Formula & Space group & Case & Method & Remark & Density of electronic states g(E) within roughly 0.2 eV on either side of the Fermi level [states/eV per atom] \\
\hline
Ta2VC3 & Immm & (001) surface, 13.8 Å film & r²SCAN & - & 0.556 \\
PtCoO$_2$ delafossite (11$\bar{2}$0) & - & 4.3 Å slab & WC & - & 0.890 \\
LiPt (11$\bar{2}$0) & P$\bar{6}$m2 & 8.3 Å slab & GGA-PBEsol & - & 0.536 \\
Janus PtSSe & P3m1 & - & GGA-PBE & doubtful & 0.143 \\